compound; symmetry; system; method; remark; result
cubic Al1 Ir1; Pm-3m; P diffusing interstitially, highest TS for 3D diffusion, P coordination: 3 Al + 2 Ir, off-lattice host Al; r2SCAN; the real crystal is probably full of vacancies, unlike this ideal one; "nearest P–Al separation 2.06 Å; nearest P–Ir separation 2.13 Å; distance from P to the nearest ideal Al lattice site (vacant) 1.18 Å; site-to-site distance d for the P jump 1.44 Å"
NiAl; Pm-3m; P trapped at a vacancy of Ni, P next to 8 Al and 6 Ni; r2SCAN; -; "nearest P–Al separation 2.55 Å; nearest P–Ni separation 2.89 Å; distance from P to the nearest ideal Ni lattice site (vacant) 0.00 Å"